DFT results

## Sc3MgHf2 (space group P4/mmm)
r²SCAN results
DOS at the Fermi level (SOC included): 0.99 per eV per atom
E$_{coh}$ with spin-orbit coupling: 4.28 eV/atom

## Sr2Ir3Al9 (space group Cmcm)
r²SCAN results
DOS at the Fermi level (SOC included): 0.28 per eV per atom

## ZrRhIrIn (space group F$\bar{4}$3m)
r²SCAN results
DOS at the Fermi level (SOC included): 0.69 per eV per atom

## Nd$_2$Zn$_5$Pb (space group Cmcm)
r²SCAN results
DOS at the Fermi level (SOC included): 0.40 per eV per atom

## HfNbMo$_2$ (space group P4/mmm)
r²SCAN results
DOS at the Fermi level (SOC included): 1.11 per eV per atom

## Sr$_2$Au$_4$Al$_3$Sn (space group P$\bar{4}$m2)
r²SCAN results
DOS at the Fermi level (SOC included): 0.36 per eV per atom

## La4Bi2PS (space group Imma)
r2SCAN+rVV10 results
DOS at the Fermi level (SOC included): 0.38 per eV per atom

## Mg3Pt2Cu (space group Cmmm)
r²SCAN results
DOS at the Fermi level (SOC included): 0.31 per eV per atom
E$_{coh}$ with spin-orbit coupling: 3.82 eV/atom

## Mg$_5$Au (space group Cmcm)
r²SCAN results
DOS at the Fermi level (SOC included): 0.36 per eV per atom

## BaSrPt2 (space group Amm2)
r²SCAN results
DOS at the Fermi level (SOC included): 0.10 per eV per atom

## Sr$_2$IrGa$_7$ (space group P$\bar{4}$m2)
r²SCAN results
DOS at the Fermi level (SOC included): 0.44 per eV per atom

## Ta3Ru2Pt (space group Pmma)
r²SCAN results
DOS at the Fermi level (SOC included): 0.74 per eV per atom
E$_{coh}$ with spin-orbit coupling: 7.08 eV/atom